DFT results

clean (-111)-oriented monoclinic HfO2 surface, Cl atom (in Cl3Ti; bonded to Ti) of the adsorbed product of the step TiCl3* → TiCl2* + Cl* (earlier: TiCl4 dissociates at its bond to Cl), coverage 0.76 per nm² / PBEsol ΔSCF on r2SCAN+rVV10 geometries (remark: its lab check passed, but had no case like this; the product may have lower forms) / core-level Cl 2p3/2 binding energy (from the vacuum level of the adsorbate-free surface, calibrated to one measured line) 203.99 eV
clean anatase TiO2(101), Cl atom (bonded to Ti of the surface) of reacted SiH2Cl2 (split into ClH2Si (on O and Ti) and Cl (on Ti)), coverage 0.86 per nm² / HSE06 ΔSCF on r2SCAN+rVV10 geometries (remark: its lab check passed, but had no case like this; other products may be lower) / core-level Cl 2p3/2 binding energy (from the vacuum level of the adsorbate-free surface, calibrated to one measured line) 203.36 eV
uncovered (111) face of copper, Cl atom (bonded to W, and to Cu of the surface; one of 2 alike) of intact adsorbed WCl5, coverage 1.14 per nm² / PBEsol ΔSCF on r2SCAN+rVV10 geometries (remark: its lab check passed, but had no case like this; may be in another magnetic state) / core-level Cl 2p3/2 binding energy (from the Fermi level, calibrated to one measured line) 198.36 eV
bare θ-TaN(0001), ending in Ta, Cl atom (in ClMo; bonded to Mo, and to 3 Ta of the surface) of reacted MoO2Cl2 (split into ClMo (on Ta), 2 × O (on Ta) and Cl (on Ta)), coverage 1.12 per nm² / RPBE ΔSCF on r2SCAN+rVV10 geometries (remark: its lab check passed, but had no case like this; the surface is metastable, as it has a lower form; other products may be lower) / core-level Cl 2p3/2 binding energy (from the Fermi level, calibrated to one measured line) 200.59 eV
bare β-Ga2O3(010), Cl atom (in Cl3Ti; bonded to Ti) of the adsorbed product of the step TiCl4 → TiCl3* + Cl*, coverage 0.73 per nm² / r2SCAN ΔSCF on r2SCAN+rVV10 geometries (remark: its lab check passed, but had no case like this; the surface is metastable, as it has a lower form; the product may have lower forms) / core-level Cl 2p3/2 binding energy (from the vacuum level of the adsorbate-free surface, calibrated to one measured line) 205.03 eV
ZnO(10-10) (wurtzite, clean surface), Cl atom (in Cl3Si; bonded to Si; Cl-Si 2.07 Å; one of 2 alike) of the adsorbed product of the step Si2Cl6 → SiCl3* + SiCl3* (SiCl3 = trichlorosilyl), coverage 0.75 per nm² / HSE06 ΔSCF on r2SCAN+rVV10 geometries (remark: its lab check passed, but had no case like this; the product may have lower forms) / core-level Cl 2p3/2 binding energy (from the vacuum level of the adsorbate-free surface, calibrated to one measured line) 204.52 eV
Si(100)-(2×1):H,OH with one of each on every dimer and all OH along the same edge of the row, Cl atom (bonded to Ga; one of 3 alike) of intact adsorbed GaCl3, coverage 0.85 per nm² / HSE06 ΔSCF on r2SCAN+rVV10 geometries (remark: its lab check passed, but had no case like this; the surface is metastable, as it has a lower form) / core-level Cl 2p3/2 binding energy (from the vacuum level of the adsorbate-free surface, calibrated to one measured line) 203.57 eV
pristine (1-102) facet of α-phase Al2O3, Cl atom (bonded to Si, and to Al of the surface) of intact adsorbed SiMe3Cl, coverage 0.82 per nm² / PBEsol ΔSCF on r2SCAN+rVV10 geometries (remark: its lab check passed, but had no case like this; at best metastable, as a reacted form is lower) / core-level Cl 2p3/2 binding energy (from the vacuum level of the adsorbate-free surface, calibrated to one measured line) 205.48 eV
(101) facet of SiO2 in the α-cristobalite phase capped with 4.9 OCH3 per nm², Cl atom (in AlCl2; bonded to Al; one of 2 alike) of reacted AlCl3 (split into AlCl2 (on O) and CH3Cl (with CH3 from the slab, with no bond to the surface)), coverage 0.61 per nm² / r2SCAN ΔSCF on r2SCAN+rVV10 geometries (remark: its lab check passed, but had no case like this; other products may be lower) / core-level Cl 2p3/2 binding energy (from the vacuum level of the adsorbate-free surface, calibrated to one measured line) 203.62 eV
uncovered (111) face of aluminum, Cl atom (bonded to Si) of intact adsorbed SiHCl3, coverage 0.91 per nm² / RPBE ΔSCF on r2SCAN+rVV10 geometries (remark: its lab check passed, but had no case like this; partly dissociated, with a bond stretched by over 18%; at best metastable, as a reacted form is lower; a charge-transfer final state, so the main line may lie higher) / core-level Cl 2p3/2 binding energy (from the Fermi level, calibrated to one measured line) 199.19 eV
uncovered (110) face of tantalum, Cl atom (bonded to 3 Ta of the surface) of the adsorbed product of the step WCl5 → WCl4* + Cl*, coverage 0.81 per nm² / RPBE ΔSCF on r2SCAN+rVV10 geometries (remark: its lab check passed, but had no case like this; the product may have lower forms) / core-level Cl 2p3/2 binding energy (from the Fermi level, calibrated to one measured line) 199.83 eV
clean (110)-oriented GaAs surface, Cl atom (in Cl3Si; bonded to Si; one of 6 alike) of the adsorbed product of the step Si2Cl6 → SiCl3* + SiCl3* (SiCl3 = trichlorosilyl), coverage 0.74 per nm² / r2SCAN ΔSCF on r2SCAN+rVV10 geometries (remark: its lab check passed, but had no case like this; the product may have lower forms) / core-level Cl 2p3/2 binding energy (from the vacuum level of the adsorbate-free surface, calibrated to one measured line) 204.31 eV
clean (110)-oriented In0.5Ga0.5As surface, Cl atom (bonded to Cl, and to Ga of the surface) of intact adsorbed Cl2, coverage 0.69 per nm² / r2SCAN ΔSCF on r2SCAN+rVV10 geometries (remark: its lab check passed, but had no case like this; the alloy is an ordered stand-in; at best metastable, as a reacted form is lower; less sure, as electrons probably drifted into a level that the hole pulls down) / core-level Cl 2p3/2 binding energy (from the vacuum level of the adsorbate-free surface, calibrated to one measured line) 203.76 eV
Ir(111), with a quarter layer of O in fcc hollows (2×2), Cl atom (bonded to Ge, and to Ir of the surface) of intact adsorbed GeCl4, coverage 0.98 per nm² / PBEsol ΔSCF on r2SCAN+rVV10 geometries (remark: its lab check passed, but had no case like this; at best metastable, as a reacted form is lower) / core-level Cl 2p3/2 binding energy (from the Fermi level, calibrated to one measured line) 198.34 eV
orthorhombic-phase Hf0.5Zr0.5O2 with TiN(111) top and bottom electrodes and 5.6 O atoms added per nm², added Cl atom (bonded to 6 Ti at 2.33 to 2.49 Å; 0.9 Å into the electrode from the electrode's outer plane that the polarization points towards) at Cl on N's site (0.9 Å into the electrode from the electrode's outer plane that the polarization points towards) in a stack / PBEsol ΔSCF on r2SCAN geometries (remark: atoms' shifts narrowly missed their lab check; one small model of the interface; the oxide has a head-to-head domain wall) / core-level Cl 2p3/2 binding energy (from the Fermi level, calibrated to one measured line) 201.53 eV
model 2 of the amorphous SiO2/amorphous InGaZnO4 heterostructure, added Cl atom (bonded to 2 Zn at 2.22 to 2.33 Å and 1 In at 2.61 Å; 0.7 Å into the amorphous InGaZnO4 from the interface) at an O vacancy with added 2 Cl (charge 0; 1.9 Å into the amorphous InGaZnO4 from the interface) in a stack / PBEsol ΔSCF on HSE06 geometries (remark: atoms' shifts narrowly missed their lab check; one small model of the interface; includes a wider rearrangement of the stack) / core-level Cl 2p3/2 binding energy (from the valence band maximum of amorphous InGaZnO4, calibrated to one measured line) 198.46 eV
bare zinc-blende ZnS(110), Cl atom (bonded to 3 Zn of the surface) of reacted SiCl4 (split into Cl3Si (on S and Zn) and Cl (on Zn)), coverage 0.82 per nm² / r2SCAN ΔSCF on r2SCAN+rVV10 geometries (remark: its lab check passed, but had no case like this; other products may be lower) / core-level Cl 2p3/2 binding energy (from the vacuum level of the adsorbate-free surface, calibrated to one measured line) 204.71 eV
hydroxylated hexagonal La2O3(0001) surface at a coverage of 10.0 OH nm⁻², Cl atom (bonded to La of the surface; accepting 3 H bonds from O) of reacted Cl2 (split into 2 × Cl (on La)), coverage 0.83 per nm² / PBEsol ΔSCF on r2SCAN+rVV10 geometries (remark: its lab check passed, but had no case like this; one of several forms of this termination; the surface is metastable, as it has a lower form; other products may be lower; a little less sure, as it converged slowly) / core-level Cl 2p3/2 binding energy (from the vacuum level of the adsorbate-free surface, calibrated to one measured line) 201.18 eV
uncovered (110) face of tungsten, Cl atom (bonded to 3 W of the surface; one of 2 alike) of reacted SOCl2 (split into S (on W), O (on W) and 2 × Cl (on W)), coverage 0.88 per nm² / r2SCAN ΔSCF on r2SCAN+rVV10 geometries (remark: its lab check passed, but had no case like this; other products may be lower) / core-level Cl 2p3/2 binding energy (from the Fermi level, calibrated to one measured line) 199.59 eV
uncovered (111) face of platinum, Cl atom (bonded to 3 Pt of the surface) of reacted HCl (split into Cl (on Pt) and H (on Pt)), coverage 0.94 per nm² / r2SCAN ΔSCF on r2SCAN+rVV10 geometries (remark: other products may be lower) / core-level Cl 2p3/2 binding energy (from the Fermi level, calibrated to one measured line) 198.45 eV
uncovered (111) face of rhodium, Cl atom (bonded to Ga, and to Rh of the surface; one of 2 alike) of intact adsorbed GaCl3, coverage 1.01 per nm² / r2SCAN ΔSCF on r2SCAN+rVV10 geometries (remark: its lab check passed, but had no case like this; at best metastable, as a reacted form is lower) / core-level Cl 2p3/2 binding energy (from the Fermi level, calibrated to one measured line) 198.07 eV
clean (001)-oriented monoclinic ZrO2 surface, Cl atom (bonded to 2 Zr of the surface) of reacted SiMe3Cl (split into C3H9Si (on O) and Cl (on Zr)), coverage 0.93 per nm² / HSE06 ΔSCF on r2SCAN+rVV10 geometries (remark: its lab check passed, but had no case like this; the surface is metastable, as it has a lower form; other products may be lower) / core-level Cl 2p3/2 binding energy (from the vacuum level of the adsorbate-free surface, calibrated to one measured line) 204.14 eV
hydrogen-terminated 4H-SiC(0001) with a single Si–H bond on every outermost Si atom, Cl atom (in ClF, which has no bond to the surface; bonded to F) of reacted ClF3 (split into ClF (with no bond to the surface) and 2 × F (on Si)), coverage 1.02 per nm² / HSE06 ΔSCF on r2SCAN+rVV10 geometries (remark: other products may be lower; less sure, as electrons probably drifted into a level that the hole pulls down; a charge-transfer final state, so the main line may lie higher) / core-level Cl 2p3/2 binding energy (from the vacuum level of the adsorbate-free surface, calibrated to one measured line) 205.26 eV
p(2×2) asymmetric-dimer reconstruction of clean Ge(100), Cl atom (bonded to Al, and to Ge of the surface) of intact adsorbed AlCl3, coverage 0.78 per nm² / PBEsol ΔSCF on r2SCAN+rVV10 geometries (remark: its lab check passed, but had no case like this) / core-level Cl 2p3/2 binding energy (from the vacuum level of the adsorbate-free surface, calibrated to one measured line) 203.94 eV
clean (100)-oriented TiN surface, Cl atom (in BCl2; bonded to B, and to Ti of the surface; one of 2 alike) of the adsorbed product of the step BCl3 → BCl2* + Cl*, coverage 0.86 per nm² / r2SCAN ΔSCF on r2SCAN+rVV10 geometries (remark: its lab check passed, but had no case like this; the product may have lower forms) / core-level Cl 2p3/2 binding energy (from the Fermi level, calibrated to one measured line) 199.73 eV
uncovered (0001) face of cobalt, Cl atom (in Cl3OW; bonded to W, and to 2 Co of the surface) of reacted WOCl4 (split into Cl3OW (on Co) and Cl (on Co)), coverage 1.19 per nm² / PBEsol ΔSCF on r2SCAN+rVV10 geometries (remark: its lab check passed, but had no case like this; other products may be lower) / core-level Cl 2p3/2 binding energy (from the Fermi level, calibrated to one measured line) 198.96 eV
In2O3(111) (bixbyite, clean surface), Cl atom (in Cl4Ta; bonded to Ta, and to In of the surface; Cl-Ta 2.85 Å, Cl-surface In 2.52 Å) of reacted TaCl5 (split into Cl4Ta (on In and O) and Cl (on In)), coverage 0.56 per nm² / r2SCAN ΔSCF on r2SCAN+rVV10 geometries (remark: its lab check passed, but had no case like this; other products may be lower) / core-level Cl 2p3/2 binding energy (from the vacuum level of the adsorbate-free surface, calibrated to one measured line) 203.44 eV
bare Ni(111), Cl atom (bonded to 3 Ni of the surface) of the adsorbed product of the step MoO2Cl2 → MoO2Cl* + Cl*, coverage 1.20 per nm² / PBEsol ΔSCF on r2SCAN+rVV10 geometries (remark: its lab check passed, but had no case like this; the product may have lower forms) / core-level Cl 2p3/2 binding energy (from the Fermi level, calibrated to one measured line) 198.59 eV
orthorhombic Hf0.5Zr0.5O2(100) on amorphous SiO2, added Cl atom (bonded to 1 Zr at 2.45 Å and 2 Hf at 2.52 to 2.84 Å; 0.6 Å into the orthorhombic Hf0.5Zr0.5O2 from the interface) at an O vacancy with added Cl (charge -1; 0.6 Å into the orthorhombic Hf0.5Zr0.5O2 from the interface) in a stack / r2SCAN ΔSCF on HSE06 geometries (remark: atoms' shifts narrowly missed their lab check; one small model of the interface; the alloy is an ordered stand-in) / core-level Cl 2p3/2 binding energy (from the valence band maximum of orthorhombic Hf0.5Zr0.5O2, calibrated to one measured line) 196.63 eV
monoclinic ZrO2(010) between TiN(001) electrodes with 5.5 more O per nm², added Cl atom (bonded to 1 Ti at 2.48 Å and 2 Zr at 2.57 to 2.74 Å; 2.3 Å into the monoclinic ZrO2(010) from the electrode's outer plane) at interstitial Cl (2.3 Å into the monoclinic ZrO2(010) from the electrode's outer plane) in a stack / r2SCAN ΔSCF (remark: atoms' shifts narrowly missed their lab check; one small model of the interface; the oxide's binding energies are probably too high) / core-level Cl 2p3/2 binding energy (from the Fermi level, calibrated to one measured line) 198.62 eV
clean (10-10)-oriented GaN surface, Cl atom (bonded to Hf, and to Ga of the surface; one of 4 alike) of intact adsorbed HfCl4, coverage 1.01 per nm² / PBEsol ΔSCF on r2SCAN+rVV10 geometries (remark: its lab check passed, but had no case like this) / core-level Cl 2p3/2 binding energy (from the vacuum level of the adsorbate-free surface, calibrated to one measured line) 204.18 eV
Si0.5Ge0.5(100)(2×1) surface with one hydrogen atom bonded to each end of every dimer, Cl atom (in Cl3Zr; bonded to Zr; one of 3 alike) of the adsorbed product of the step Si-H* + ZrCl4 → Si-ZrCl3* + HCl, coverage 0.82 per nm² / r2SCAN ΔSCF on r2SCAN+rVV10 geometries (remark: its lab check passed, but had no case like this; one random arrangement of the alloy; the product may have lower forms) / core-level Cl 2p3/2 binding energy (from the vacuum level of the adsorbate-free surface, calibrated to one measured line) 203.97 eV